Formula  System  Functional  Remark  ⟨d(Mg–C)⟩ over 4 C neighbors of the defect Mg [Å]  Total spin moment m_spin [μB]
4H-silicon carbide  Mg_Si–Ti_Si, 4H polytype, 0 charge state, C1 symmetry  DFT (r2SCAN)  the ground state's spin is unsure  2.101  2